Simulation summary

| formula | symmetry | case | theory | remark | formation energy [eV] |
|---|---|---|---|---|---|
| V3TaTe8 | P-6m2 | point defect Vac_Te^0 (site 2 of 4), 36-site supercell, all Δμ = 0 relative to the elemental phases | HSE06+D3(BJ) | doubtful: it includes the strain energy of another functional's geometry | 2.05 |